compound & space group & system & functional & remark & substitution energy E_sub [eV] \\
\hline
MAX-phase Ti2AlN & - & substitutional Sb on the Ti site (Sb_Ti), 1 in 16 & DFT-PBEsol & - & 4.55 \\
tetragonal Ga2Se5 & No. 87 & substitutional Zn on the Ga site (Zn_Ga), 1 in 8 & MACE-MPA-0 (machine-learned potential) & - & 0.29 \\
hexagonal Mo2P3 & No. 187 & substitutional As on the P site (As_P) (6-fold site), 1 in 21 & r2SCAN-L & doubtful: it includes the strain energy of another functional's geometry & 0.93 \\
hexagonal SrAg3Ga2 & No. 191 & substitutional Sn on the Ga site (Sn_Ga), 1 in 12 & DFT-HSE06 & - & 0.12 \\
CmSe2 & P4/nmm & Br substituting for Se (8-fold site), 1 in 16 & DFT (LDA) & doubtful: it includes the strain energy of another functional's geometry & -0.30 \\
Nb3Mo & Fm-3m & V substituting for Mo, 1 in 8 & DFT-r2SCAN & - & 0.43 \\
orthorhombic BaIr2Ga3 & No. 63 & substitutional In on the Ga site (In_Ga) (6-fold site), 1 in 12 & DFT-PBEsol & - & 0.74 \\
rhombohedral ordered ZnS0.5Te0.5 & No. 160 & substitutional As on the S site (As_S) (site 1 of 2), 1 in 8 & MACE-MPA-0 (machine-learned potential) & - & 1.27 \\
cubic Mn2CoAl & No. 216 & substitutional Zr on the Mn site (Zr_Mn) (next to 4 Co and 4 Mn), 1 in 16 & DFT-r2SCAN & - & -0.19 \\
tetragonal Ag2GaSnSe4 & No. 82 & substitutional Li on the Ag site (Li_Ag) (site 1 of 2), 1 in 10 & DFT-HSE06 & - & -1.91 \\
V6WSi & Pm-3 & Ti substituting for V, 1 in 24 & DFT-PBEsol & - & 0.18 \\
chalcopyrite ZnSnP2 & I-42d & Ag substituting for Zn, 1 in 8 & DFT-PBEsol & - & 1.30 \\
stannite-type Cu2CdGeTe4 & - & substitutional Pd on the Cd site (Pd_Cd), 1 in 4 & PET-MAD-S 1.6 (machine-learned potential) & - & 0.89 \\
tetragonal TiPd2 & No. 139 & substitutional Li on the Pd site (Li_Pd), 1 in 18 & DFT-PBEsol & - & 0.42 \\
Nb4N5 & I4/m & O substituting for N (5-fold site), 1 in 20 & WC & doubtful: it includes the strain energy of another functional's geometry & -1.58 \\
MoSi2C3 & P63mc & N substituting for C (next to 3 Mo and 1 Si), 1 in 24 & OFR2 & doubtful: it includes the strain energy of another functional's geometry & -1.50 \\